Calculated properties

r2SCAN run on diffusion of the interstitial O along the Σ3 (111)[1-10] symmetric tilt grain boundary in CsCl-type IrAl (remark: not checked against measurements) finished: segregation energy from the same defect in bulk IrAl (negative if bound) = -2.54 eV